DFT results

When an O atom (bonded to 3 Ga; 3.76 Å from the defect) at an O vacancy (charge +2; the missing O was bonded to 4 Ga; nearest metals Ga at 1.9 Å, Ga at 2.1 Å, Ga at 2.2 Å, Ga at 2.4 Å and Ga at 3.6 Å) in amorphous Ga-Zn mixed oxide with a molar Ga-to-Zn ratio of 5:1 is calculated with r2SCAN meta-GGA (remark: not checked against measurements; a learned potential made the glass; without the cell's charged background, about 0.2 eV higher per unit of positive charge; with the core hole its sign may differ), the initial-state O 1s binding energy relative to the average for oxygen in the defect-free film is -0.72 eV and the initial-state oxygen 1s core-electron binding energy minus that of the same atom without the defect is -0.46 eV.
We ran r2SCAN meta-GGA on a Zn atom (bonded to 4 O; 3.82 Å from the defect) at interstitial H (charge -1; as a hydroxyl; nearest metals Zn at 2.6 Å, Zn at 2.7 Å, In at 2.7 Å, In at 2.9 Å and Zn at 3.4 Å) in am-InGaZnO$_4$ (remark: not checked against measurements; a learned potential made the glass; it may ionize in a larger cell; metals trap two of the electrons, and in HSE06 such forms are almost never as stable as charge +1; without the cell's charged background, about 0.2 eV higher per unit of positive charge; with the core hole its sign may differ) and found that its initial-state Zn 1s binding energy relative to the average for zinc in the defect-free film is 0.15 eV and its initial-state zinc 1s core-electron binding energy minus that of the same atom without the defect is -0.16 eV.
We ran r²SCAN+rVV10 on a C atom (bonded to 2 C and F, and to Si of the surface) of intact adsorbed hexafluorobutadiene on bare, unpassivated (001) surface of the C54 polymorph of TiSi$_2$ (areal coverage of 0.64 per square nanometer) (remark: the thin slab distorts; the surface is metastable, as it has a lower form; at best metastable, as a reacted form is lower) and found that its minimum C–C bond length is 1.45 Å, its longest C–C bond is 1.52 Å, its C–F bond length is 1.57 Å, its C–Si(surf) bond length is 2.01 Å and its vertical position with respect to the top non-H surface atom prior to adsorption is 1.9 Å.
We ran HSE06 on r²SCAN geometries on an In atom (neighbours O at 2.05, 2.11, 2.18 and 2.28 Å; nearest metal Zn at 2.91 Å; 2.23 Å from the defect) at an O vacancy (charge +1; the missing O was bonded to 2 In and 1 Ga; nearest metals Ga at 1.7 Å, In at 2.2 Å, In at 2.4 Å, Ga at 3.2 Å and Zn at 3.4 Å) in amorphous indium gallium zinc oxide with an atomic ratio of In:Ga:Zn = 3:1:2 (remark: not checked against measurements; a learned potential made the glass; it may ionize in a larger cell; this method's Ga and In couplings were 30 to 70% too small in two measured radicals; the isotropic part lacks core polarization; this form is never the stable one in HSE06) and found that its isotropic hyperfine parameter a for In-115 is 937 MHz, its principal hyperfine parameter A$_{ii}$ of ¹¹⁵In (smallest in magnitude) is 885 MHz, its principal ¹¹⁵In hyperfine coupling constant of intermediate magnitude is 891 MHz and its principal value of A(¹¹⁵In) with the largest magnitude is 1034 MHz.
We ran r²SCAN + transition-state theory on an O vacancy binding two H atoms in amorphous In-Ga-Zn-O (In:Ga:Zn = 2:1:3) (site-averaged) (remark: a learned potential made the glass; not checked against measurements) and found that its log10 of the jump rate in Hz at 100 °C, lowest-barrier H hop between metal neighbours, charge state 0 is 2.4, its log10 of the jump rate in Hz at 250 °C, lowest-barrier H hop between metal neighbours, charge state 0 is 5.5 and its log10 of the jump rate in Hz at 400 °C, lowest-barrier H hop between metal neighbours, charge state 0 is 7.1.
We ran RPBE//r²SCAN+rVV10 on the reaction O-H* + GaEt3 → O-GaEt2* + C2H6 (first ligand exchange) on α-phase Al$_2$O$_3$(0001) surface after hydroxylation, with an areal density of bridging OH of 15.3 nm⁻² (slab model with a 1.37 nm² lateral cell) (remark: not checked against measurements) and found that its E$_{ads}$ of the unreacted molecule (negative = bound) is 0.41 eV, its E(separated products) − E(separated reactants) is -0.57 eV, its reaction energy for the lowest-energy site found, between separated reactants and separated products is -0.53 eV, its product-complex energy relative to the separated reactants (products adsorbed, not yet desorbed) is -0.37 eV and its energy needed to release the adsorbed product into the gas phase is -0.20 eV.
When Ag4 cluster on Ir(111) (lowest-energy 3D or upright configuration) is calculated with r²SCAN+rVV10, the smallest Ag-Ag separation within the cluster is 2.72 Å, the minimum distance to surface Ir atoms is 2.73 Å, the overall charge state of the cluster from Bader charge analysis is 0.47 e, the μ$_{spin}$(cluster), Hirshfeld is 0.0 μ_B and the metal–support adhesion energy of the whole cluster, with the free cluster held in its adsorbed shape (positive if bound) is 7.53 eV.
When the gas-phase electron-impact dissociative ionization e + VOF$_3$ → VF$_3$⁺ + O + 2e is calculated with ωB97M-V//ωB97X-D3(BJ) (remark: not checked against measurements; unsure, as CCSD(T) disagrees), the 0 K thermochemical limit for the reaction is 15.39 eV.
When the reaction Mo(NtBu)2(NMe2)2 → Mo(NtBu)2(NMe2)* + NMe2* (Mo(NtBu)2(NMe2)2 = bis(tert-butylimido)bis(dimethylamido)molybdenum) at a full inhibitor layer of bis(dimethylamino)dimethylsilane (bound by SiMe2(NMe2)2 → SiC4H12N* + C2H6N*; 1.1 per nm²) on bare TiN(100) (1.78 nm² cell, gas at 10 Pa) is calculated with transition-state theory on r²SCAN+rVV10 (remark: not checked against measurements; with estimated vibrations), the Arrhenius parameter E$_a$ for the rate constant from the adsorbed state at 250 °C is 1.38 eV, the log10 of the frequency factor for reaction of the adsorbed molecule in s⁻¹ at 250 °C is 8.6, the decadic logarithm of the rate coefficient in s⁻¹ for reaction out of the adsorbed state at 250 °C is -4.7 and the log10 of the forward rate per site in s⁻¹ at 250 °C, ignoring the reverse reaction is -12.8.
We ran HSE06 hybrid DFT on interstitial Ru (Ru$_{i}$) diffusion in bixbyite In$_2$O$_3$ (Ia-3, #206) (path: the lowest for long-range travel, charge +2) (remark: a change of spin could lower the barrier; the supercell may bias an open shell's anisotropy; not checked against measurements) and found that its lowest slope of migration energy vs. tensile biaxial strain in the (001) plane among hop orientations is -170 meV/%, its highest slope of migration energy vs. tensile biaxial strain in the (001) plane among hop orientations is -59 meV/%, its min. dE_m/dε over orientations (uniaxial stress ∥ [110], tensile ε > 0) is -96 meV/% and its highest change in migration barrier per unit tensile strain over all orientations, uniaxial stress along [110] is 28 meV/%.
We ran rev-vdW-DF2 on the reaction CH3CH2CH* → CH3CH2C* + H* on Mo(321) (remark: not checked against measurements) and found that its reaction energy for separately adsorbed reactants and products is -0.79 eV.
When Pca2₁ HfO$_2$ with 6.25% Y on cation sites and 3.12% F on anion sites (cell and ions relaxed to zero stress, single Hf$_{30}$Y$_2$O$_{62}$F$_2$ SQS cell, single-domain state, 1 along the long axis, 3 along P measured from the fluorite phase) is calculated with DFT-LDA (remark: not checked against measurements), the piezoelectric coefficient e$_{33}$ is -1.42 C m⁻², the piezoelectric coefficient e$_{31}$ is -1.21 C m⁻², the piezoelectric coefficient e$_{32}$ is -1.32 C m⁻², the piezoelectric coefficient e$_{15}$ is -0.16 C m⁻² and the piezoelectric coefficient e$_{24}$ is 0.68 C m⁻².
When the gas-phase dissociation MoO2Cl(OiPr)⁻ → MoO2(OiPr)⁻ + Cl is calculated with ωB97M-V//ωB97X-D3(BJ) (remark: not checked against measurements; far from the other functionals), the ΔE$_{diss}$(0 K) is 4.35 eV.
When wurtzite Al$_{0.67}$Sc$_{0.33}$N doped with 4.17% In on the cation sites (fully relaxed, one Al$_{30}$Sc$_{16}$In$_2$N$_{48}$ SQS, uniform switching through the layered hexagonal (P6_3/mmc) structure) is calculated with r²SCAN+rVV10, the average anion displacement relative to the cations is 1.068 Å and the effective charge of an anion over its travel is -3.02 e.
When Zn_Ga substitutional defect at a 90° Shockley partial with As core in GaAs (F-43m, #216) (Burgers vector 1/6⟨112⟩, line along ⟨110⟩, glide plane (111), core structure: glide set, with the double-period reconstruction, one defect per 16.0 Å of line) is calculated with r2SCAN meta-GGA (remark: this method missed its lab check in Si; includes the potential of a charged line, which depends on the cell), the defect–dislocation binding energy at E$_F$ = E$_V$ + 0.2 eV, positive for attraction is 0.54 eV and the defect–dislocation binding energy at E$_F$ = E$_V$ + 0.82 eV, positive for attraction is 0.54 eV.
When single Zn atom on a pristine 2D GaS sheet, one monolayer thick and freestanding (initial adsorption site, periodic layer of 64 atoms per supercell) is calculated with r²SCAN+rVV10, the highest occupied eigenvalue aligned to the electrostatic vacuum potential on the atom's side is -5.98 eV and the E$_{LUMO}$ − E$_{vac}$ (atom side) is -3.72 eV.